NbCo2NiSi5 [P3m1], +0.5% uniaxial strain along [1-100]
functional: MS1
D(E) averaged from about 0.2 eV below to about 0.2 eV above E$_F$: 0.221 states/eV per atom